Computed values

According to r2SCAN+U, Ra2CoPoO6 (Fm-3m) has a ρ of 9.08 g cm⁻³, a formation energy ΔEcp relative to the most competing phases of 23 meV/atom and a total density of states (TDOS) at EF of 0.02 per eV per atom.